{"formula": "monoclinic Ag4CuNiSn2", "sg": "Pm, No. 6", "case": "[100] axis strained uniaxially by +1%", "xc": "DFT-LDA", "density of states N(E) averaged over approximately EF ± 0.2 eV [states/eV per atom]": 0.357}
{"formula": "K2ZrTiO6", "sg": "Cm", "case": "+1.6% uniaxial strain along [100], other dimensions held", "xc": "HSE06 hybrid DFT", "average distance from each atom to its closest neighbor [Å]": 1.967, "shortest O–neighbor distance in the first coordination shell [Å]": 1.439, "distance from oxygen to the furthest atom in its first coordination sphere [Å]": 2.133}